crystal  symmetry  functional  remark  heat of formation [eV atom⁻¹]
Pb3C2Ge  P63mc, No. 186  DFT (PBEsol)  -  1.2
HfZr2Ca3O9  P-3m1, No. 164  DFT (PBE)  -  -3.2
ordered Hf0.5Zr0.5O2  Pmmn, No. 59  optB86b-vdW  doubtful: it includes the strain energy of another functional's geometry  -3.7
layered LiCrO2  R-3m  DFT (PBE)  not the ground state; doubtful: it includes the strain energy of another functional's geometry  -2.1
Al3AsSb2  P3m1, No. 156  PET-OMAD-S (machine-learned potential)  -  -0.2
PbSiGe2  P-4m2, No. 115  DFT (PBEsol)  -  0.2
ordered In0.5Al0.5N  C2/m, No. 12  PET-MAD-S 1.6 (machine-learned potential)  -  -0.5
CuZnO2  Pmma  DFT-LDA  doubtful: it includes the strain energy of another functional's geometry  -0.8